{"compound": "Mn3Cr8Si5", "space_group": "Pm-3m, No. 221", "method": "HSE06", "remark": "doubtful", "enthalpy of formation [eV atom⁻¹]": 0.3}
{"compound": "ordered In0.25Ga0.75P0.25As0.75", "space_group": "P1, No. 1", "system": "(010) surface, 6.0 Å thin film", "method": "r²SCAN+D3(BJ)-ATM", "E_surf [J m⁻²]": 0.8}